Simulation summary

gas-phase dissociative ionization e⁻ + SnMe4 → SnMe3 + CH3⁺ + 2 e⁻
functional: PBE0-D3(BJ)//ωB97X-D3(BJ)
remark: not checked against measurements
thermochemical threshold energy at 0 K: 12.89 eV

clean NiSi(010) surface (indexed in Pnma with b as the shortest axis), C atom (in C2F3O; bonded to 3 F and C) of reacted CF3COOH (split into OH (on Si) and C2F3O (on Ni and Si)), coverage 0.89 per nm²
functional: PBEsol ΔSCF on r²SCAN+rVV10 geometries
remark: its lab check passed, but had no case like this; the thin slab distorts; the surface is metastable, as it has a lower form; other products may be lower
core-level C 1s binding energy (from the Fermi level, calibrated to one measured line): 290.77 eV

exit-channel complex of the gas-phase Al(CH3)2Cl + Al(C2H5)3 → Al(C2H5)(CH3)Cl + Al(C2H5)2(CH3) ligand exchange, singlet
functional: PBE0-D3(BJ)//ωB97X-D3(BJ)
remark: not checked against measurements
enthalpy at 298 K relative to the separated reactants: -111.6 kJ/mol

non-crystalline Ga-Zn oxide of metal composition Ga:Zn = 1:1, O atom (neighbours Ga at 1.88 Å (which has 3 O), Ga at 1.92 Å (5 O), Zn at 1.99 Å (4 O); 1.79 Å from the defect) at an O vacancy holding one H (charge -1; as H on metal; the missing O was bonded to 2 Ga and 2 Zn; nearest metals Ga at 1.3 Å, Zn at 1.8 Å, Zn at 2.1 Å, Zn at 3.2 Å and Zn at 3.4 Å)
functional: LAK ΔSCF on r²SCAN geometries
remark: not checked against measurements; a learned potential made the glass; metals trap two of the electrons, and in HSE06 such forms are almost never as stable as charge +1; without the cell's charged background, about 0.2 eV higher per unit of positive charge
core-level O 1s binding-energy shift (relative to its element's mean in the defect-free film): -1.23 eV

NH adsorbate on the (101) surface of α-cristobalite SiO2 with a single silanol coverage of 4.9 per nm², coverage 0.61 per nm², intact
functional: r²SCAN+rVV10
remark: at best metastable, as a reacted form is lower in r2SCAN+rVV10
shortest hydrogen bond (O-H···N, from the surface's H to the acceptor): 1.85 Å
largest change in N-H bond length on adsorption: -0.002 Å

Bi_In point defect in suspended monolayer InSe
functional: HSE06
remark: such sites, shapes and spins missed their lab check
net spin moment (charge +2): 0.0 μB
distance from the Bi atom to its nearest neighbour, Se (charge +2): 2.67 Å
Bader charge of the Bi atom (charge +2): 0.87 e
net spin moment (charge +1): 1 μB
distance from the Bi atom to its nearest neighbour, Se (charge +1): 2.73 Å
Bader charge of the Bi atom (charge +1): 0.79 e

amorphous InGaZnO_x (In/Ga/Zn molar ratio 3/1/2), O atom (bonded to 1 In, 2 Ga and 1 Zn at 1.89 to 2.14 Å), defect-free, quenched sample 6
functional: LAK on r²SCAN geometries
remark: such values missed their lab check; a learned potential made the glass
quadrupole coupling C_Q of ¹⁷O: -2.02 MHz

B at the Σ3 (112)[1-10] symmetric tilt grain boundary in fcc Cu, most stable site, one solute atom per 0.63 nm²
functional: r2SCAN
shortest B-Cu distance from the solute: 2.03 Å
Bader charge of the B solute: -0.32 e
Voronoi volume of the B solute: 7.6 Å³

bare Si(100), with buckled dimers (p(2×2)), reaction SiCl4 → SiCl3* + Cl*, 1.18 nm² cell, gas at 10 Pa
functional: transition-state theory on optB88-vdW//r²SCAN+rVV10
remark: r2SCAN+rVV10 missed its lab check on sticking probabilities; a lower path may exist; the path was followed in a higher electronic state; with estimated vibrations
Arrhenius activation energy of the reaction from the adsorbed state (250 °C): 0.36 eV
log10 of the rate constant of the reaction from the adsorbed state in s⁻¹ (250 °C): 9.2
log10 of the reverse rate constant in s⁻¹ (250 °C): -7.4
log10 of the reaction probability per collision (250 °C): -2.2

wurtzite AlN (P6_3mc), magnesium–oxygen defect pair (Mg_Al–O_N), in its lowest form at each charge
functional: HSE06
remark: not checked against measurements
relaxation volume (charge +1, Fermi level at the valence band top): 3.9 Å³
relaxation volume (charge +1, Fermi level at the conduction band bottom): 10.9 Å³
slope of the formation energy with tensile biaxial strain in the (001) plane (charge +1, Fermi level at the valence band top): -48 meV/%
slope of the formation energy with tensile strain under uniaxial stress along [100] (charge +1, Fermi level at the valence band top, minimum over orientations): -19 meV/%
slope of the formation energy with tensile strain under uniaxial stress along [100] (charge +1, Fermi level at the valence band top, maximum over orientations): -14 meV/%

breaking of the Si-N bond by F⁻(aq) in silicon nitride modeled as the cluster Si(OH)3-NHSiH3, no further explicit waters, etchant at 1 mol/L, an alternative to the lowest path found, associative path
functional: ωB97M-V/SMD//B3LYP-D4
remark: this method missed its lab check; with so few waters the separated reactants lie too high, so the etchant seems too reactive; ωB97M-V's Si-N barriers are far below those from measured etch rates
Gibbs energy barrier at 25 °C (largest rise from the reactants or any minimum reached first): 103.2 kJ/mol

H-covered Si0.75Ge0.25(001)-2×1, strained to the lattice of Si (−1.0%), reaction GeH4(g) + H* → GeH3* + H2(g) (exchange with a surface group; the molecule's Ge atom gives one of its own H atoms to the leaving group, and takes the surface's) at a surface Si atom, 2.36 nm² cell
functional: transition-state theory on rev-vdW-DF2//r²SCAN+rVV10
remark: not checked against measurements; a higher saddle may lie on the way; one random arrangement of the alloy; other bonds change too
log10 of the rate of crossing the barrier in s⁻¹ (from the gas at 1 Torr, per free site, 400 °C): -8.7
log10 of the rate of crossing the barrier in s⁻¹ (from the gas at 1 Torr, per free site, 600 °C): -5.6
log10 of the rate of crossing the barrier in s⁻¹ (from the gas at 1 Torr, per free site, 800 °C): -3.6
log10 of the rate of crossing the barrier in s⁻¹ (from the gas at 1 Torr, per free site, 1000 °C): -2.1

*SiH2F2 → *SiHF2 + *H over Ir(111)
functional: harmonic transition-state theory on optB88-vdW//rev-vdW-DF2
remark: the same calculation in rev-vdW-DF2 missed its lab check on barriers; it probably has a faster way to split; no saddle, as the path falls straight to the products; a reactant or product has no intact minimum
log10 of the backward rate constant in s⁻¹ (300 °C, per site at unit coverages): 7.6

single Au atom on freestanding single-vacancy (SV) graphene, one C atom removed
functional: rev-vdW-DF2 on r²SCAN+rVV10 geometries
remark: not checked against measurements
barrier to pass through the sheet from where it lands: 2.62 eV

the gas-phase dissociative ionization e⁻ + AlMe2(OEt) → AlMe2⁺ + OEt + 2 e⁻
functional: ωB97M-V//ωB97X-D3(BJ)
remark: not checked against measurements; a structure keeps a stray imaginary mode
thermochemical threshold energy at 0 K: 11.01 eV

Ni2Al3 (P-3m1), interstitial ruthenium atom
functional: LAK + defect scattering theory
remark: not checked against measurements
residual resistivity in the dilute limit (averaged over directions): 12.2 μΩ cm per at.%

reaction Ti(N(CH3)2)2Cl2(g) + 4 Al(CH3)2Cl(g) + 3/2 H2(g) → TiAl(s) + 3 Al(CH3)Cl2(g) + 2 CH3NCH2(g) + 5 CH4(g)
functional: optB88-vdW//rev-vdW-DF2
remark: this method missed its lab check, putting depositions too far uphill
electronic reaction energy: 0.47 eV
reaction free energy with each gas at 1 bar (200 °C): -1.19 eV
reaction free energy with each gas at 1 bar (300 °C): -1.54 eV
reaction free energy with each gas at 1 bar (400 °C): -1.88 eV

amorphous GeS2, reaction Ge-S + HF → Ge-F + H-S of one molecule with one Ge-S bond, lowest found in a search over such bonds
functional: r²SCAN+rVV10
remark: this method missed its lab check on reaction energies; a learned potential made the glass; the attacked bond doesn't fully break
reaction energy (from the free gas and the empty glass, negative if favourable): -0.84 eV

ZrO2 in the polar orthorhombic Pca2_1 structure with Al replacing 6.25% and Sc replacing 6.25% of the cations, charge-balanced by vacancies on 3.12% of the O sites, stress-free, one quasi-random Zr28Al2Sc2O62 cell
functional: HSE06
remark: not checked against measurements; the polar phase is strongly distorted; a more distorted form of the stress-free polar phase is lower
mean optical permittivity: 4.50

3-atom Cu cluster on bare Si0.5Ge0.5(100), with buckled dimers (p(2×2)), lowest form found, unreacted with the surface
functional: PBEsol
remark: the same calculation in r2SCAN+rVV10 missed its lab check; may include a change of the surface itself; an atom lies within the surface
binding energy per atom against isolated adatoms (positive if bound): 0.44 eV
energy per atom relative to the bulk metal: 0.71 eV
binding energy per atom against free atoms (positive if bound): 3.37 eV

fluorinated monoclinic HfO2(-111), with 18.3 F per nm², ligand transfer F* + Si(CH3)4 → CH3* + SiF(CH3)3, which hands CH3 to a top Hf atom (originally bonded to 5 F and 3 O), 1.31 nm² cell
functional: rev-vdW-DF2//r²SCAN+rVV10
remark: r2SCAN+rVV10 missed its lab check on barriers; a higher saddle may lie on the way; other bonds change too; the starting site has a lower form; the surface is metastable, as it has a lower form
activation barrier (from the adsorbed state): 1.66 eV
transition-state energy (relative to the separated reactants): 1.36 eV
reverse barrier (from the adsorbed products): 0.77 eV

the reaction CH3CCH* → CH3CC* + H* on Si-terminated Mo3Si(110)
functional: harmonic transition-state theory on r²SCAN+rVV10//rev-vdW-DF2
remark: the same calculation in rev-vdW-DF2 missed its lab check on barriers
log10 of the forward rate constant in s⁻¹ (200 °C): 2.6
log10 of the forward rate constant in s⁻¹ (300 °C): 4.4
log10 of the forward rate constant in s⁻¹ (400 °C): 5.7
log10 of the backward rate constant in s⁻¹ (300 °C, per site at unit coverages): 9.2
log10 of the reaction probability per collision from the gas (300 °C): 0.0

amorphous In2O3 (a-In2O3), In atom (bonded to 7 O at 2.18 to 2.42 Å), defect-free, quenched sample 1
functional: HSE06 on r²SCAN geometries
remark: such values missed their lab check, which had only other elements; a learned potential made the glass
quadrupole coupling C_Q of ¹¹⁵In: -151 MHz

amorphous InGaZnO_x (In/Ga/Zn molar ratio 1/1/4), Zn atom (bonded to 4 O; 3.45 Å from the defect) at an O vacancy (charge 0; the missing O was bonded to 2 In and 2 Zn; nearest metals In at 1.8 Å, In at 2.2 Å, Zn at 2.4 Å, Zn at 3.0 Å and Zn at 3.4 Å)
functional: r2SCAN
remark: not checked against measurements; a learned potential made the glass; it may ionize in a larger cell; with the core hole its sign may differ
initial-state Zn 1s binding-energy shift (relative to its element's mean in the defect-free film): -0.45 eV
initial-state Zn 1s binding-energy shift (relative to the same atom without the defect): 0.02 eV